Simulation summary

GGA-PBE predicts that SrCaPt3O8 (strontium calcium platinum oxide) (space group #160) ([11-20] axis strained uniaxially by -0.8%) has a directionally averaged hole effective mass (harmonic mean) of 2.745 m₀, a strain energy of 0.466 meV atom⁻¹ and an axial stress under uniaxial loading (tensile positive) of -1.207 GPa.

LDA predicts that In2GaAlO6 (indium gallium aluminum oxide) (space group #187) has a directionally averaged hole effective mass (harmonic mean) of 1.745 m₀.

GFN1-xTB (tight binding) predicts that Mo3WS8 (molybdenum tungsten sulfide) (space group #44) ((010)-plane biaxial strain: +1.5%, cell clamped out of plane) (remark: doubtful: it relaxed to a cell whose proportions differ from the given one's by over 8%) has a directionally averaged hole effective mass (harmonic mean) of 0.910 m₀, a strain energy of 4.914 meV atom⁻¹ and an average of the two in-plane principal stresses (tension taken as positive) of 2.908 GPa.

GGA-PBE predicts that HgZn7SeTe7 (space group Pm) (+1% uniaxial strain along [001]) has a directionally averaged hole effective mass (harmonic mean) of 0.171 m₀, a strain energy of 0.625 meV atom⁻¹ and an axial stress under uniaxial loading (tensile positive) of 0.748 GPa.

GGA-PBEsol gives Mg2CdZnS4 (magnesium cadmium zinc sulfide) (space group #12) (remark: doubtful) a directionally averaged hole effective mass (harmonic mean) of 0.884 m₀.

PBE+D3(BJ) predicts that Zn3InGaO6 (zinc indium gallium oxide) (space group #160) ([0001] axis strained uniaxially by -1.5%) has a directionally averaged hole effective mass (harmonic mean) of 0.921 m₀.

PBE+rVV10L predicts that Na1 Nb1 S1 Se1 (space group #187) (remark: doubtful) has a directionally averaged hole effective mass (harmonic mean) of 0.674 m₀.

vdW-DF-C09 gives Ba1 O6 Sr1 Ti1 Zr1 (space group #25) (remark: doubtful) a directionally averaged hole effective mass (harmonic mean) of 1.228 m₀.